Computed values

Formula & Symmetry & Case & Method & Remark & Result & experimental value \\
\hline
calcium iron boride (CaFe$_4$B$_4$) & P4$_2$/n & double counting: fixed, kelvin: 600 & r2SCAN+DMFT at 600 K with a fixed double counting & - & magnetic-ion contribution to the states at the poorer edge of the DMFT gap (0 if there is no gap or a wide band sets it) 0.00 % & - \\
calcium magnesium arsenide (CaMg$_2$As$_2$) & P$\bar{3}$m1 & - & r²SCAN & - & B$_0$ 55 GPa & - \\
Fe2Co5Si & Pbam & - & r²SCAN & - & average energy of a set of vacancies 1.49 eV & - \\
Sb2O2Te & I4/mmm & - & r2SCAN+rVV10 & - & formation energy from the elements -0.83 eV atom⁻¹ & - \\
Hg7 Mg8 O16 Si1 & C2/m & - & B3LYP & - & total magnetic moment per atom 0.00 Bohr magnetons per atom & - \\
B31AsN32 & Imm2 & - & a fit to the RPA's screening (on r2SCAN's bands) & - & inverse screening radius 1.37 Å⁻¹ & - \\
RhGa intermetallic & Pm$\bar{3}$m & NM calculation & r²SCAN & - & calculated band-gap energy 0.00 eV & - \\
Cu2 Mg1 S4 Si1 & Pmn2$_1$ & - & HSEsol & - & formation energy from the elements -0.88 eV atom⁻¹ & - \\
bismuth platinum vanadium oxide (Bi$_{15}$PtV$_{16}$O$_{64}$) & I$\bar{4}$m2 & - & r²SCAN & the magnetic order is undecided & total magnetic moment per atom 0.01 Bohr magnetons per atom & - \\
strontium cobalt gallium oxide (Sr$_3$CoGaO$_6$) & R$\bar{3}$c & NM calculation & r²SCAN & - & ρ$_{calc}$ 5.83 g/cc; atomisation energy per atom 5.21 eV atom⁻¹ & - \\
CeAuSb & P63/mmc & - & r²SCAN & - & ρ$_{calc}$ 9.59 g/cc; decomposition energy (negative if stable) -15 meV per atom; atomisation energy per atom 4.35 eV atom⁻¹; D(E$_F$) 0.05 per eV per atom & - \\
mercury cadmium sulfide (HgCd$_2$S$_3$) & Cc & neutral missing S atom (VS), in the sulfur-rich limit & HSE & - & defect formation energy 2.08 eV & - \\
TiTa$_3$Nb$_2$ intermetallic & Cmmm & (131) surface & GGA-PBEsol & - & workfunction 4.71 eV & - \\
alpha-GaGeTe & - & - & r2SCAN+D4 & - & ρ$_{calc}$ 5.37 g/cc; decomposition energy (negative if stable) -3 meV per atom & density = 5.3 g/cm³ (rhombohedral, directly measured, below X-ray density) \\
Pd$_7$In$_5$ intermetallic & C2/m & (40$\bar{1}$) surface & r²SCAN & - & surface energy γ 1.07 J/m^2 & - \\
Ti$_5$Al$_{11}$ intermetallic & I$\bar{4}$m2 & - & r²SCAN & - & ρ$_{calc}$ 3.56 g/cc; decomposition energy (negative if stable) 9 meV per atom; atomisation energy per atom 4.39 eV atom⁻¹; D(E$_F$) 0.35 per eV per atom & - \\
O6 Se2 Th1 & P2$_1$/c & - & r²SCAN & - & total magnetic moment per atom 0.00 Bohr magnetons per atom & - \\
bismuth indium selenide (Bi$_2$In$_4$Se$_9$) & P2$_1$/m & - & a calculation of effective masses (r2SCAN on HSE06+D3's structure, without spin-orbit coupling) & - & splitting between the top two valence bands at the VBM 0.10 eV & - \\
TiRh$_2$ intermetallic & Pnma & - & r²SCAN & - & atomic volume 14.2 A^3/atom & - \\
Cl4 F1 U1(110) surface & I4/m & - & r2SCAN+rVV10 & - & valence band maximum below the vacuum level 7.49 eV & - \\
Sr$_2$Pd$_2$Bi$_3$ intermetallic & C2/m & - & r2SCAN+rVV10 & - & total magnetic moment per atom 0.00 Bohr magnetons per atom & - \\
bismuth indium sulfide (Bi$_2$In$_4$S$_9$) & P2$_1$/m & - & r2SCAN+rVV10 & - & orientationally averaged coefficient of linear thermal expansion α$_L$ at 300 K from fully quasiharmonic r²SCAN calculations 10.5 10⁻⁶/K; absolute ratio of negative- to positive-Grüneisen mode contributions to thermal expansion at 300 K, calculated with r²SCAN 8 % & - \\
zinc aluminum oxide (Zn$_2$Al$_2$O$_5$) & R3m & - & r²SCAN & - & total magnetic moment per atom 0.00 Bohr magnetons per atom & - \\
thallium niobium telluride (TlNb$_{12}$Te$_{16}$) & Cm & - & r2SCAN+rVV10 & - & B$_0$ 69 GPa & - \\
half-Heusler LiBeSb(110) surface & F$\bar{4}$3m & - & r2SCAN+rVV10 & - & surface energy γ 0.92 J/m^2 & - \\
α-Y$_2$TiO$_5$ & - & - & r²SCAN & - & formation energy from the elements -3.75 eV atom⁻¹ & - \\
yttrium iridium germanide (Y$_2$IrGe) & Amm2 & - & r²SCAN & - & total magnetic moment per atom 0.00 Bohr magnetons per atom & - \\
Nb$_3$Tc intermetallic & P4/mmm & (110) surface & r²SCAN & - & r2SCAN-calculated energy of nondissociative adsorption of N$_2$ -3.35 eV & - \\
Sr3Cu3Zn & Imm2 & - & r²SCAN & - & atomic volume 26.5 A^3/atom & - \\
zinc tin oxide (Zn$_2$Sn$_3$O$_8$) & P6$_3$mc & - & the study of doping limits (r2SCAN, against HSE06's band edges) & - & n-type doping limit below the CBM -0.76 eV; p-type doping limit above the VBM 2.08 eV & - \\
MnP-type PdSi & Pnma & - & r²SCAN & - & formation energy E$_f$ of the most favorable swap defect between two different elements 1.82 eV & - \\
ordered CdSn$_{0.5}$Ge$_{0.5}$N$_2$ & Pmn2$_1$ & - & r²SCAN & - & atomic volume 14.3 A^3/atom & - \\